With r2SCAN, we obtain for Ba2Ag2TeSeF2 in P4mm, No. 99 a Pugh's ratio B/G of 2.30, a longitudinal acoustic velocity of 3.48 km s⁻¹, a transverse elastic wave velocity vt of 1.83 km s⁻¹, a mean sound velocity vm of 2.04 km s⁻¹, a Debye temperature θD of 212 K and a minimum lattice contribution to the thermal conductivity of 0.48 W/m-K.